Q: What does DFT-PBEsol give for randomly distributed substitutional Sc on Al sites in ScAl [No. 221] (6.1 per 100 lattice sites, i.e. 12% of the Al sublattice, ferromagnetic initialization) (remark: relaxed without spin)?
A: The typical nearest-neighbour Al–Al separation is 3.30 Å, the typical separation of Al from its nearest Sc neighbour is 2.88 Å and the typical nearest-neighbour Sc–Sc separation is 3.05 Å.